At the SevenNet-l3i5 (machine-learned potential) level, FHLa2S2 (P-6m2) shows a volume of 19 Å³ per atom.

According to DFT (PBEsol), AlB2N3 (P3m1) (P = 2.5 GPa) (remark: without LO-TO splitting) has a top optical phonon of 1169 cm⁻¹.

At the r2SCAN+D3(BJ) level, CsRbLi2ZrSe4 (P2) (remark: doubtful) shows a mean electron mass of 1.13 electron masses.

At the DFT (PBEsol) level, the hafnium niobium nitride HfNb5N6 (P-6m2) shows a bulk modulus of 330 GPa.

According to r2SCAN meta-GGA, Cl4F2Rb2Sn (C2/m) (remark: doubtful) has a hole mass (harmonic mean over directions) of 1.623 m_e.

At the r2SCAN meta-GGA level, LiNaRaSe4Sn (I-4) (uniaxial [001] strain of +3.6%) shows a calculated smallest direct gap of 2.413 eV.

At the r2SCAN meta-GGA level, thortveitite-type Sc2Ge2O7 (C2/m) (+1.5% biaxial strain in the (100) plane) (remark: without LO-TO splitting) shows a top optical phonon of 1024 cm⁻¹.

At the HSE06 hybrid DFT level, NaO (sodium peroxide) (P63/mmc) (P = 1.5 GPa) shows a calculated smallest direct gap of 3.999 eV.

At the PET-OMAD-S (machine-learned potential) level, ordered In2S2Te0.5Se0.5 (Imm2) shows an energy of formation of -0.5 eV per atom.

According to r2SCAN meta-GGA, Co2PdAl3 intermetallic (P-3m1) has a density of 6.772 g/cm³, a mean distance to the nearest neighbour of 2.479 Å, a lattice constant a of 4.125 Å, a lattice constant c of 5.079 Å, a mean distance from Pd to its 8 nearest neighbours of 2.557 Å and a mean distance from Co to its 8 nearest neighbours of 2.519 Å.

According to rVV10, CaClMgP (R-3m) has a mean electron mass of 0.45 electron masses.

At the RPA@r2SCAN level, ZrIr2In intermetallic (Fm-3m) shows an energy of formation of -0.6 eV per atom.

At the HSE06 hybrid DFT level, ZrTa2Pd3Zn6 intermetallic (Imm2) shows an energy of formation of -0.3 eV per atom.

According to vdW-DF2, Sc4HfNbCo6 (I4/mmm) has a net moment of 0.3 μB per atom.

According to r2SCAN meta-GGA, C3Si (P31m) has a calculated band gap of 2.1 eV.

According to DFT (PBEsol), BiLi2Mg2Sb (P4mm) (remark: doubtful) has a mean electron mass of 0.74 electron masses.

According to CAM-B3LYP, the yttrium indium aluminum nitride YIn2AlN4 (I-4) has a calculated smallest direct gap of 5.505 eV.

At the rSCAN level, RuSi (ruthenium monosilicide) (Pnma) (remark: doubtful: it includes the strain energy of another functional's geometry) shows an energy relative to the CsCl type structure of 51.66 meV/atom.

At the r2SCAN+D3(BJ) level, Re3S2SeTe3 (Cm) (at 6 GPa) (remark: without LO-TO splitting) shows a top optical phonon of 412 cm⁻¹.

As measured, CsI (CsCl type, Pm-3m) has a shear modulus of 7.28 GPa (295 K, Hill average of measured single-crystal constants, ultrasonic pulse). As measured, CsI (cubic, Pm-3m) has a Young's modulus of 18 GPa (polycrystal, 293 K). According to DFT (PBEsol), CsI (cesium iodide) (Fm-3m) has a shear modulus (Hill average) of 4.45 GPa, a Young's modulus (Hill average) of 11.63 GPa, an elastic constant C11 of 24.98 GPa, an elastic constant C12 of 2.59 GPa, an elastic constant C44 of 2.13 GPa and a highest zone-centre vibration of the computed cell of 64.41 cm⁻¹.

According to r2SCAN meta-GGA, AgCuZnAl intermetallic (P4mm) has a resistivity times mean free path, ρλ (in the basal plane) of 10.89 10⁻¹⁶ Ω m² and a resistivity times mean free path, ρλ (along c) of 14.40 10⁻¹⁶ Ω m².

At the HSE06 hybrid DFT level, the barium bismuth sulfide BaBi2S4 (Cmcm) shows a volume of 27 Å³ per atom.

Experiment gives SrPbO3 (orthorhombic distorted perovskite, Pnma) a density of 7.79 g/cm³. According to r2SCAN meta-GGA, SrPbO3 (strontium plumbate) (C2/m) has a lattice constant a of 12.38 Å, a lattice constant b of 3.969 Å, a lattice constant c of 6.718 Å, a density of 6.915 g/cm³, a mean distance to the nearest neighbour of 2.194 Å and a β of the conventional cell of 94.36 °.

At the DFT (PBEsol) level, WCu5 (Cmmm) shows an energy of formation of 0.3 eV per atom.

According to r2SCAN meta-GGA, GeMg4Se5 (I4/m) ((001)-plane biaxial strain: +1.5%, cell clamped out of plane) has a mean distance to the nearest neighbour of 2.754 Å, a shortest distance from Se to its first shell of neighbours of 2.754 Å and a longest distance from Se to its first shell of neighbours of 2.847 Å.

At the HSE06 hybrid DFT level, the yttrium palladium zinc oxide Y2PdZnO6 (R-3) shows a calculated band gap of 3.4 eV.

According to r2SCAN meta-GGA, Br2ClCsIn2 (I4/mmm) has a hole mass (harmonic mean over directions) of 0.544 m_e.

According to DFT (PBEsol), the vanadium tungsten nitride VWN (P31m) (remark: without LO-TO splitting) has a top optical phonon of 662 cm⁻¹.

At the vdW-DF-cx level, the nickel zinc silicide NiZn2Si (I-4m2) (remark: doubtful: it includes the strain energy of another functional's geometry) shows an energy of formation of -0.1 eV per atom.

According to DFT-LDA, Pt3TeS5 (Cm) has a volume of 18 Å³ per atom.

According to DFT (PBEsol), AcSCl (F-43m) (-0.5% biaxial strain in the (111) plane) has a static permittivity of 12.

At the HLE16 level, ordered Ca2BO3Br0.5Cl0.5 (P3m1) shows a hole mass (harmonic mean over directions) of 1.685 m_e.